Computed values

formula	case	functional	remark	result
V at an Ni site in a-Ni₅₀Ta₅₀	mean over sites	RPBE on r2SCAN geometries	not checked against measurements; a learned potential made the glass; only 2 sites gave a value; sites were chosen for an easy hop of the host's atom	energy gained on bringing a Ni vacancy from far away to a neighbouring site 0.04 eV
Zr at an Ni site in a-Ni₅₀Ta₅₀	mean over sites	RPBE on r2SCAN geometries	not checked against measurements; a learned potential made the glass; some hops differ from the host atom's; only 1 site gave a value; sites were chosen for an easy hop of the host's atom	energy gained on bringing a Ni vacancy from far away to a neighbouring site 0.08 eV
Bi at an Ni site in a-Ni₅₀Zr₅₀	mean over sites	r²SCAN	not checked against measurements; a learned potential made the glass; only 1 site gave a value; sites were chosen for an easy hop of the host's atom	energy gained on bringing a Ni vacancy from far away to a neighbouring site 0.31 eV; jump barrier into an adjacent nickel vacancy 0.37 eV
Sb at an Ni site in a-Ni₅₅W₄₅	mean over sites	PBEsol on r2SCAN geometries	not checked against measurements; a learned potential made the glass; only 2 sites gave a value; sites were chosen for an easy hop of the host's atom	energy gained on bringing a Ni vacancy from far away to a neighbouring site 0.24 eV; jump barrier into an adjacent nickel vacancy 0.71 eV
Sn at an Ni site in a-Ni₅₅W₄₅	mean over sites	r²SCAN	not checked against measurements; a learned potential made the glass; only 1 site gave a value; sites were chosen for an easy hop of the host's atom	energy gained on bringing a Ni vacancy from far away to a neighbouring site -0.33 eV